First-principles data

r2SCAN run on cubic carborundum in F-43m, No. 216, As dopant on the Si sublattice at the C-core Lomer dislocation (pure edge), Burgers vector 1/2⟨110⟩, line along ⟨110⟩, glide plane (001), core structure: 5/7 ring, one defect per 12.3 Å of line (remark: the crystal between the cell's cores is strongly sheared) finished: distance between As and its closest neighboring atom at the core, charge +1 = 1.91 angstrom, Loewdin partial charge of the arsenic atom at the dislocation core, for overall defect charge +1 = 1.08 e, distance r from the core center, most stable site, charge state +1 = 2.2 angstrom, Voronoi excess volume, before segregation, of its most favourable core site at charge +1 = 8.5 %